Simulation summary

Cl substituting for Al at the Σ5 (310)[001] symmetric tilt grain boundary in θ-CuAl2, 2.2 solute atoms/nm²; r²SCAN (remark: may include another fault beside the boundary); minimum Cl–Al separation 2.47 Å; Cl solute Bader net charge -1.08 e; dilation normal to the GB plane relative to the clean GB 0.03 Å